First-principles data

| Formula | Case | Method | Remark | Result |
|---|---|---|---|---|
| molybdenum diffusion along the CSL heterointerface of Ir(111) and O-terminated low-quartz SiO2(0001) | 13:4 surface unit cells, twist angle 13.9°, in-plane strain in SiO2 of -0.4% and -0.4% | r2SCAN meta-GGA | this method missed its lab check; an idealized interface | energy of the substitutional Mo above the most stable state of Mo there 0.00 eV; energy of the pair of substitutional Mo and a vacancy on Ir sites above the most stable state of Mo there 0.48 eV |
| Mo diffusion along the coincidence interface of Ru(0001) with N-terminated TiN(111) | matched at 16:13 surface cells, rotated by 13.9°, TiN strained by 0.3% and 0.3% | DFT (PBEsol) | the same calculation in r2SCAN missed its lab check; an idealized interface | energy of the substitutional Mo above the most stable state of Mo there 0.00 eV; energy of the pair of substitutional Mo and a vacancy on Ru sites above the most stable state of Mo there 1.13 eV |
| Mo diffusion along the Σ3 (112)[1-10] symmetric tilt grain boundary in fcc Rh | - | DFT (PBEsol) | the same calculation in r2SCAN missed its lab check | energy of the substitutional Mo above the most stable state of Mo there 0.00 eV; energy of the pair of substitutional Mo and a vacancy on Rh sites above the most stable state of Mo there 1.63 eV; energy of the Mo interstitial or interstitialcy above the most stable state of Mo there 2.93 eV |
| Mo diffusion along the coincidence interface of Ru(0001) with β-Si3N4(0001) | 25:3 surface unit cells, twist angle 30°, in-plane strain in Si3N4 of 2.6% and 2.6% | r2SCAN meta-GGA | this method missed its lab check; an idealized interface | energy of the substitutional Mo above the most stable state of Mo there 0.00 eV; energy of the pair of substitutional Mo and a vacancy on Ru sites above the most stable state of Mo there 1.11 eV; energy of the Mo interstitial or interstitialcy above the most stable state of Mo there 1.70 eV |